Calculations on BaPN2I (C2221) with r2SCAN+rVV10 yield a magnetic moment of 0.0 μB/atom.

With r²SCAN, we obtain for GdMg3 (Fm-3m) a magnetic moment of 0.0 μB/atom.

With r²SCAN, we obtain for KHgVO4 (Cmcm) a magnetic moment of 0.0 μB/atom.

With r²SCAN, we obtain for Te2Br (Pmmn) a formation energy per atom of -0.2 eV/atom. In the lab, Te2Br (phase not stated) shows a formation enthalpy of -48.22 kJ/mol (298.15 K, e.m.f.).

Calculations on Na2TiTeO6 (P21/c) with HSE06 yield a calculated smallest direct band-gap energy Eg,dir of 3.63 eV.

With r²SCAN, we obtain for Nb3Fe3Be2B (P-62m) a maximum local magnetic moment of 1.74 μ_B, a μ_0M_s of 0.00 T, a Fermi-level spin polarization magnitude of 0.0 % and an energetic preference for ferromagnetism over the lowest-lying alternative ordering of -75 meV per magnetic atom.

With r²SCAN, we obtain for Nb2GaC MAX phase a crystal density of 7.69 g/cm³, a formation energy with respect to competing phases of -17 meV/atom and a DOS at the Fermi level of 0.44 per eV per atom. In experiments on it, the density is 7.73 g/cm³ (theoretical density from lattice parameters).

Calculations on Li2NiAl2O5 (Cm) with r²SCAN yield a bulk modulus B0 of 178 GPa.

Calculations on Tl2BaF8 (C2/m) with G0W0 from r2SCAN (with r2SCAN's spin-orbit coupling added) yield a calculated smallest direct gap from G0W0 with spin-orbit coupling of 5.02 eV and a calculated offset of the smallest direct gap above the band gap in G0W0 with SOC of 0.06 eV.

Calculations on Lu2ZnS4 (Fd-3m) with r2SCAN+rVV10 yield a volume per atom of 22 A^3/atom.

With r2SCAN+rVV10, we obtain for KGaSn2Se6 (P1) a formation energy per atom of -0.7 eV/atom.

With r²SCAN, we obtain for RbGa11O17 (P63/mmc) a magnetic moment of 0.0 μB/atom.